We ran HSE06 ΔSCF on r2SCAN+rVV10 geometries on a C atom (bonded to 3 H and C; one of 3 alike) of intact adsorbed (3-aminopropyl)triethoxysilane on ZrO2(-111) (monoclinic, hydroxylated, bridging OH at 4.5 nm⁻²) (areal coverage of 0.75 per square nanometer) (remark: not checked against measurements; a bond of the surface opens) and found that its core-level C 1s binding-energy shift (relative to C bonded to 3 H and C in gaseous APTES) is -0.30 eV. When Rh_Al in tetragonal ordered Ga0.5Al0.5Sb (P-4m2) (alloy with an ordered atomic arrangement) is calculated with DD-RSH-CAM (remark: a lower state may be missing; unreliable, as a larger cell changes the relaxation energy greatly), the relaxation energy (electron capture at charge +1) is 0.27 eV and the mean phonon energy (electron capture at charge +1) is 13 meV. When the etch step (*O)3Si(CH3) + HF(g) + HF(g) → (*O)3SiF + CH4(g) + HF(g) (HF replacing CH3, with a second HF as the proton's relay) on Si-CH3-terminated α-cristobalite SiO2(101) at 4.9 groups nm⁻² (1.63 nm² surface cell) is calculated with rev-vdW-DF2//r2SCAN+rVV10 (remark: r2SCAN+rVV10 missed its lab check on barriers), the activation barrier (from the adsorbed state) is 2.17 eV, the transition-state energy (relative to the separated reactants) is 1.27 eV and the reverse barrier (from the adsorbed products) is 3.16 eV. We ran r2SCAN+rVV10 on the etch step ClF3(g) → Cl (on 2 Mo) + 3 F (each on 1 Mo) (ClF3 breaking its Cl-F bond) on Mo2N(001) (β phase, bare surface) (1.44 nm² surface cell) (remark: its electronic state is in doubt; r2SCAN+rVV10's magnetism here may be an artefact; the surface is metastable, as it has a lower form) and found that its zero-point correction to the reaction energy (from the separated reactants to the product) is 0.03 eV.